{"compound": "NiSrP", "space_group": "P-6m2", "method": "LAK", "formation energy [eV/atom]": -0.9}
{"compound": "NaLi2VO4", "space_group": "I-42m", "method": "GGA-PBEsol", "formation energy [eV/atom]": -2.3}
{"compound": "HgNa₂Se₂", "space_group": "I4/mmm", "method": "GGA-PBEsol", "formation energy [eV/atom]": -0.7}
{"compound": "HgMgLi₂Sb₂", "space_group": "P-4m2", "method": "DFT-LDA", "formation energy [eV/atom]": -0.5}
{"compound": "ZrCu₂S₃", "space_group": "C2/m", "method": "PET-OMAD-S+D3(BJ) (machine-learned potential)", "formation energy [eV/atom]": -1.0}
{"compound": "NiAsS₄", "space_group": "C2/m", "method": "r²SCAN", "remark": "doubtful: it includes the strain energy of another functional's geometry", "formation energy [eV/atom]": -0.2}
{"compound": "InPt₆Sc", "space_group": "P4/mmm", "method": "DFT-LDA", "formation energy [eV/atom]": -0.8}
{"compound": "SnTi2Te6", "space_group": "P-31m", "method": "vdW-DF3-opt1", "formation energy [eV/atom]": -0.5}
{"compound": "PdNiCo₄Y₆", "space_group": "I4/mmm", "method": "r²SCAN", "formation energy [eV/atom]": -0.3}
{"compound": "strontium magnesium tetrafluoride (SrMgF₄)", "space_group": "I4₁/a", "method": "PET-MAD-S 1.6+D3(BJ) (machine-learned potential)", "formation energy [eV/atom]": -4.0}
{"compound": "Mg₂KBO₃Cl₂", "space_group": "R32", "method": "HSE", "formation energy [eV/atom]": -2.5}
{"compound": "Zr2TiS3H3Cl3", "space_group": "Cm", "method": "DFT-LDA", "formation energy [eV/atom]": -1.5}
{"compound": "Ti₃HfSi₂", "space_group": "P-3m1", "method": "GGA-PBEsol", "formation energy [eV/atom]": -0.7}
{"compound": "GaTa", "space_group": "Cmcm", "method": "BEEF-vdW", "formation energy [eV/atom]": -0.2}
{"compound": "AgCu₃Sc₄", "space_group": "Im-3m", "method": "DFT-LDA", "formation energy [eV/atom]": -0.3}
{"compound": "GaInCuAuTe₄", "space_group": "I-4", "method": "r2SCAN+rVV10+SOC", "formation energy [eV/atom]": -0.3}